Calculated properties

We ran scalar-relativistic r2SCAN on an isolated pair of neutral N and Pt atoms (lowest electronic state found, head-on collision, by centre-of-mass energy) (remark: not checked against measurements) and found that its minimum approach distance at an energy of 300 eV is 0.671 Å, its minimum approach distance at an energy of 1000 eV is 0.4704 Å and its minimum approach distance at an energy of 3000 eV is 0.3165 Å.
We ran hybrid DFT (HSE06) on a platinum dopant on a silicon site (Pt_Si) in β-Si₃N₄ in P6₃/m (charge +1, spin 1/2, about Cs symmetry, nucleus: Pt with 4 N at 1.84 to 2.00 Å, part of the defect and with the most spin) (remark: transition-metal guests' couplings missed their lab check; much of the isotropic part may be the PAW potential's error; the orbital term is left out, and may be large) and found that its isotropic ¹⁹⁵Pt hyperfine coupling constant A_iso is -765 MHz.
When perovskite (SrTiO₃)_8 containing 3 substitutional Zr at Ti positions (one SQS supercell relaxed to zero stress, P1 symmetry, pseudocubic a ≤ b ≤ c) is calculated with r2SCAN+rVV10 (remark: not checked against measurements; the cell is polar, so this may be a frozen ferroelectric's response; omits the quantum motion that keeps real SrTiO3 non-polar; includes local shifts around the defects), the ionic polarization calculated from formal charges is 13.1 μC cm⁻².
We ran RPBE on Ir(Si) Σ11 (113)/[11̄0] symmetric tilt grain boundary, fcc Ir host with Si at the boundary (areal solute density 1/0.86 nm⁻²) (remark: only its sign in r2SCAN was checked against measurements) and found that its Rice-Wang strengthening energy per solute atom (positive = strengthening, negative = embrittling), solute left at its as-cleaved site is -0.74 eV.
When initially bare Ru(0001), after adsorbing 4.0 Br per nm² (0.76 nm² cell) is calculated with r2SCAN+rVV10, the number of cleaved back bonds in the supercell is 0.0.
We ran LAK on r2SCAN geometries on the 96 O atoms in a-InGaZnO (In:Ga:Zn = 4:2:3) (no defects, quench #4) (remark: such values missed their lab check; a learned potential made the glass) and found that its average absolute nuclear quadrupole coupling constant C_Q of ¹⁷O across all sites is 3.11 MHz, its mean absolute ¹⁷O C_Q of the 35 OM3 sites (M = metal) is 4.34 MHz and its mean absolute ¹⁷O C_Q of the 59 OM4 sites (M = metal) is 2.34 MHz.
We ran hybrid DFT (HSE06) on palladium at a substitutional site (Pd_Si) in Si (total magnetization (μB): 0 for q = 0, 1 for q = -1) (remark: the spin is unsure) and found that its mass-weighted lattice relaxation ΔQ between the 0 and -1 charge states is 2.90 amu^½ Å and its largest atomic displacement between the 0 and -1 charge states is 0.17 Å.
We ran HSE06 on r2SCAN+rVV10 geometries on a free-standing (110) film of 3 cation layers cut from polar orthorhombic (Pca21) Hf0.5Zr0.5O2 (polar axis c, Hf and Zr in alternate planes, bare) (remark: this method missed its lab check; it may have no barrier to the lower form; only metastable; the k-mesh can miss a band edge) and found that its ionization energy from the bulk VBM at the surface with the higher vacuum level is 6.57 eV and its bulk-referenced ionization potential on the side with the lower vacuum level is 6.54 eV.
When monoclinic ZrO₂, space group P21/c, doped with magnesium (3.12% of cation sites) and containing 1.56% compensating oxygen vacancies (epitaxially strained to the (001) plane of the polar phase at +1% biaxial strain, in its own lowest-energy orientation, single Zr₃₁MgO₆₃ SQS) is calculated with DFT-PBEsol (remark: not checked against measurements), the mean strain-clamped static permittivity, electronic plus ionic is 20.9, the clamped out-of-plane static dielectric constant with the long axis normal to the film and the 2-fold axis in-plane is 17.3, the ⟨ε∞⟩ is 5.24, the lowest principal low-frequency permittivity at constant strain, electronic plus ionic is 17.2, the intermediate principal component of the static permittivity tensor (clamped) is 22.6 and the maximum principal value of the clamped static dielectric tensor (constant strain) is 23.0.
When a surface Ga atom (bonded to 3 O, and to Cl of the adsorbate; 1.1 Å below the adsorbate-free surface's top heavy atom) beside reacted SiCl4 (split into Cl3Si (on O and Zn) and Cl (on Ga)) on bare amorphous InGaZnO4 (coverage 0.86 per nm²) is calculated with r2SCAN on r2SCAN+rVV10 geometries (remark: one small patch, and a learned potential made the glass; other products may be lower), the atoms-in-molecules (AIM) charge on Ga in the ground state is 1.83 e and the final-state Bader charge of Ga, including the core-hole charge is 2.20 e.
We ran harmonic transition-state theory on optB88-vdW//rev-vdW-DF2 on the reaction Al(N(CH3)2)2I* → Al(N(CH3)2)2* + I* on Al/Sc-terminated Al3Sc(111) (remark: the same calculation in rev-vdW-DF2 missed its lab check on barriers; no saddle, as the path falls straight to the products) and found that its log10 of the reverse rate coefficient in s⁻¹ per surface site at 300 °C, for unit coverages of the reacting species is 9.9 and its base-10 logarithm of the reactive sticking coefficient at 300 °C is 0.0.
When Zn-doped GaN (P63mc, 1.39% of Ga sites substituted, 6.1×10²⁰ cm⁻³) (non-SOC calculation, ordered array of neutral impurities, host at its undoped r2SCAN lattice constants) is calculated with DFT (r2SCAN) (remark: not checked against measurements), the depth of the Fermi level below the VBM (pristine host, same hole density, compensating jellium) is 0.103 eV.